DFT results

orthorhombic BaAu2SiTe4 in I222, no. 23 | r²SCAN+rVV10 | incompressibility 28 GPa
cubic Ru2TiGe in Fm-3m, no. 225 | r²SCAN+rVV10 | incompressibility 257 GPa
cubic CsRbIn2O3 in P2_13, no. 198 | r²SCAN | incompressibility 51 GPa
tetragonal BeF2 in P4_2/nmc, no. 137 | r²SCAN+rVV10 | incompressibility 49 GPa [experiment: BeF2 (amorphous): bulk modulus = 19 GPa (adiabatic)]
monoclinic In2TiS5 in C2/m, no. 12 | r²SCAN+rVV10 | incompressibility 44 GPa
TiVC in I-42d | r²SCAN | incompressibility 219 GPa
orthorhombic KNaSrHgSbAs in Pmc2_1, no. 26 | r²SCAN | incompressibility 22 GPa
orthorhombic Zr3SeS5 in Pnma, no. 62 | r²SCAN+rVV10 | incompressibility 40 GPa